According to r2SCAN, for the best-conducting or the mean polarisation, Bi2CaSr6F10 (space group Cmmm) has an energy of the lowest plasmon for the best-conducting or the mean polarisation of 2.31 eV.

According to r2SCAN, for the best-conducting or the mean polarisation, Li2MgGa (space group P-43m) has an energy of the lowest plasmon for the best-conducting or the mean polarisation of 1.78 eV.

At the r2SCAN, for the best-conducting or the mean polarisation level, IrTe2 (space group C2/m) (remark: above a zero of ε1 at 0.31 eV that is too damped to count) shows an energy of the lowest plasmon for the best-conducting or the mean polarisation of 19.96 eV.

At the r2SCAN, for the best-conducting or the mean polarisation level, Ti4MgO3 (space group R-3m) (remark: above a zero of ε1 at 0.53 eV that is too damped to count) shows an energy of the lowest plasmon for the best-conducting or the mean polarisation of 6.64 eV.

At the r2SCAN, for the best-conducting or the mean polarisation level, Zr2SiAsSe2 (space group P-4m2) (remark: above a zero of ε1 at 1.20 eV that is too damped to count) shows an energy of the lowest plasmon for the best-conducting or the mean polarisation of 19.67 eV.

At the r2SCAN+rVV10, for the best-conducting or the mean polarisation level, Ga2NiNa (space group Cmcm) shows an energy of the lowest plasmon for the best-conducting or the mean polarisation of 13.07 eV.

At the r2SCAN, for the best-conducting or the mean polarisation level, Ga4Co2Mn (space group P4/mmm) (remark: above a zero of ε1 at 0.32 eV that is too damped to count) shows an energy of the lowest plasmon for the best-conducting or the mean polarisation of 16.31 eV.

According to r2SCAN, for the best-conducting or the mean polarisation, Na7Ca2Pd (space group P4/nmm) has an energy of the lowest plasmon for the best-conducting or the mean polarisation of 4.81 eV.

At the r2SCAN+rVV10, for the best-conducting or the mean polarisation level, AgPdMgNaSb2 (space group R3m) shows an energy of the lowest plasmon for the best-conducting or the mean polarisation of 2.22 eV.

According to r2SCAN, for the best-conducting or the mean polarisation, Mg14Ti7O12N9 (space group P-3m1) has an energy of the lowest plasmon for the best-conducting or the mean polarisation of 1.63 eV.

At the r2SCAN, for the best-conducting or the mean polarisation level, Ta2LaO6 (space group Pnma) shows an energy of the lowest plasmon for the best-conducting or the mean polarisation of 1.86 eV.

At the r2SCAN, for the best-conducting or the mean polarisation level, Cu5S2Cl3 (space group Cm) shows an energy of the lowest plasmon for the best-conducting or the mean polarisation of 1.78 eV.

At the r2SCAN, for the best-conducting or the mean polarisation level, Ga3Cu6Co (space group P4/mmm) (remark: above a zero of ε1 at 4.57 eV that is too damped to count) shows an energy of the lowest plasmon for the best-conducting or the mean polarisation of 15.26 eV.

According to r2SCAN, for the best-conducting or the mean polarisation, AlCdLi2 (space group F-43m) has an energy of the lowest plasmon for the best-conducting or the mean polarisation of 1.97 eV.

According to r2SCAN, for the best-conducting or the mean polarisation, Al2Ga3ZnAs6 (space group P-4m2) (remark: above a zero of ε1 at 1.00 eV that is too damped to count) has an energy of the lowest plasmon for the best-conducting or the mean polarisation of 16.02 eV.

At the r2SCAN, for the best-conducting or the mean polarisation level, NbSn2Se2 (space group P6_3/mmc) (remark: above a zero of ε1 at 3.83 eV that is too damped to count) shows an energy of the lowest plasmon for the best-conducting or the mean polarisation of 18.18 eV.

At the r2SCAN, for the best-conducting or the mean polarisation level, Al3PdO6H2 (space group P-3m1) (remark: above a zero of ε1 at 1.62 eV that is too damped to count) shows an energy of the lowest plasmon for the best-conducting or the mean polarisation of 23.47 eV.

According to r2SCAN, for the best-conducting or the mean polarisation, Ni2LaSi2 (space group I4/mmm) (remark: above a zero of ε1 at 1.83 eV that is too damped to count) has an energy of the lowest plasmon for the best-conducting or the mean polarisation of 15.41 eV.

At the r2SCAN, for the best-conducting or the mean polarisation level, Al2Li3Ge3 (space group P6_3/mcm) shows an energy of the lowest plasmon for the best-conducting or the mean polarisation of 14.97 eV.

At the r2SCAN, for the best-conducting or the mean polarisation level, CaN4 (space group I4/mmm) (wavelength: 633, thickness: 10) shows an energy of the lowest plasmon for the best-conducting or the mean polarisation of 3.58 eV.

According to r2SCAN, for the best-conducting or the mean polarisation, Sc5O7 (space group C2/m) has an energy of the lowest plasmon for the best-conducting or the mean polarisation of 1.56 eV.

According to r2SCAN, for the best-conducting or the mean polarisation, ordered Ba0.5Sr0.5LaO2 (space group P4/mmm) has an energy of the lowest plasmon for the best-conducting or the mean polarisation of 2.19 eV.

At the r2SCAN, for the best-conducting or the mean polarisation level, Al6Au2Pt (space group P-3m1) shows an energy of the lowest plasmon for the best-conducting or the mean polarisation of 2.55 eV.

According to r2SCAN, for the best-conducting or the mean polarisation, Ti4CoI3 (space group Amm2) (wavelength: 555, thickness: 200) (remark: above a zero of ε1 at 0.41 eV that is too damped to count) has an energy of the lowest plasmon for the best-conducting or the mean polarisation of 16.42 eV.